formula & symmetry & theory & result \\
\hline
hexagonal LaPt$_3$Al$_2$ & P6/mmm & r2SCAN & average volume per atom 18 Å³/atom \\
tetragonal Ca$_2$Zn$_5$Ge$_3$ & P$\bar{4}$m2 & r2SCAN & principal EFG component V$_{zz}$ at the Ca site 0.97 ×10²¹ V/m²; EFG asymmetry parameter η at the Ca site 0.05; magnitude of the Ca quadrupole coupling constant 0.956 MHz; highest nuclear quadrupole resonance frequency of calcium 0.205 MHz \\
monoclinic La$_4$PdC & C2/c & r2SCAN & saturation magnetisation μ_0M_s 0.041 T; spin polarization ratio at the Fermi level 15 % \\
trigonal Y$_2$PdAl$_6$ & P$\bar{3}$m1 & r2SCAN & average volume per atom 19 Å³/atom \\